First-principles data

When Zn4Cu6VTa in I4/mmm (pressure: 20 GPa) is calculated with DFT (r2SCAN), the relative volume variation is -9.937 %. When ZrBi2SrO6 in R3 (pressure: 2 GPa) is calculated with DFT (r2SCAN), the relative volume variation is -2.865 %. When Zn2MgO3 in I4/mmm (pressure: 3 GPa) is calculated with DFT (r2SCAN), the relative volume variation is -1.557 %. When Te2Se in R3m (pressure: 1.5 GPa) is calculated with r²SCAN+D3(BJ), the relative volume variation is -4.662 %. When ZrHfPb2O6 in P1 (pressure: 6 GPa) is calculated with DFT-PBEsol, the relative volume variation is -4.794 %. When GeSiC2 in P-6m2 (pressure: 4.5 GPa) is calculated with r²SCAN+D3(BJ), the relative volume variation is -10.63 %. When SnGe2STe2 in P3m1 (at 2 GPa) is calculated with DFT (r2SCAN), the relative volume variation is -5.631 %. We ran DFT (r2SCAN) on scandium monotelluride in P6_3/mmc (pressure: 1.5 GPa) and found that its relative volume variation is -2.098 %. We ran DFT (r2SCAN) on layered perovskite Ta2SrK2O7 (pressure: 3 GPa) and found that its relative volume variation is -2.574 %. When ScAlN2 in R-3m (at 10 GPa) is calculated with DFT (r2SCAN), the relative volume variation is -3.811 %. When RhMoZrHf in P4mm (pressure: 3 GPa) is calculated with DFT (r2SCAN), the relative volume variation is -1.666 %. We ran DFT-PBEsol on SrCu2O3 in Cmmm (at 10 GPa) and found that its relative volume variation is -9.117 %. We ran DFT (r2SCAN) on MgZn4SeTe4 in R3m (at 4 GPa) and found that its relative volume variation is -6.807 %. We ran DFT (r2SCAN) on lead metastannate in R-3 (pressure: 6 GPa) and found that its relative volume variation is -13.71 %. We ran DFT (r2SCAN) on Ca3Se2Te in P-3m1 (at 3 GPa) and found that its relative volume variation is -5.481 %. When ZnHf2N in P6_3/mmc (pressure: 3 GPa) is calculated with DFT (r2SCAN), the relative volume variation is -1.868 %. We ran DFT (r2SCAN) on BSi2P in I-42d (pressure: 4 GPa) and found that its relative volume variation is -2.942 %. We ran DFT (r2SCAN) on TiSiC2 in P-4m2 (pressure: 5 GPa) and found that its relative volume variation is -2.454 %. When Ba2SH2 in P-3m1 (pressure: 6 GPa) is calculated with DFT (r2SCAN), the relative volume variation is -12.31 %. We ran DFT (r2SCAN) on HgZnSe2 in P-4m2 (at 3 GPa) and found that its relative volume variation is -4.566 %. When AlInP2 in P3m1 (pressure: 2 GPa) is calculated with DFT (r2SCAN), the relative volume variation is -2.389 %. We ran r²SCAN+D3(BJ) on PtSnTiS6 in R3 (pressure: 6 GPa) and found that its relative volume variation is -11.58 %. We ran DFT (r2SCAN) on Hg3K6O in C2/m (pressure: 1 GPa) and found that its relative volume variation is -7.751 %. When InCu2TlCl6 in R-3 (pressure: 1 GPa) is calculated with hybrid DFT (HSE06), the relative volume variation is -5.330 %. When scheelite-type BaWO4 in I41/a (at 6 GPa) is calculated with DFT (r2SCAN), the relative volume variation is -7.672 %. When NbCo3Al2 in P4/mmm (at 20 GPa) is calculated with DFT (r2SCAN), the relative volume variation is -7.817 %. We ran DFT (r2SCAN) on AlCuBe2Te4 in I-42m (pressure: 4.5 GPa) and found that its relative volume variation is -6.508 %. When Mn2CoZn in P4mm (at 2.5 GPa) is calculated with DFT (r2SCAN), the relative volume variation is -2.725 %. We ran DFT (r2SCAN) on Al3InN2As2 in P3m1 (pressure: 10 GPa) and found that its relative volume variation is -7.902 %. We ran DFT (r2SCAN) on Ta2CrIr in P4/mmm (at 16 GPa) and found that its relative volume variation is -5.431 %. When delta-Al3Pd2 (pressure: 1.5 GPa) is calculated with DFT (r2SCAN), the relative volume variation is -1.031 %. We ran DFT (r2SCAN) on VMgGe in P4/nmm (pressure: 4 GPa) and found that its relative volume variation is -3.694 %.